Simulation summary

When SiSe$_{2}$ [P2$_{1}$/c] is calculated with DFT (PBEsol), the average electron effective mass is 0.76 m0.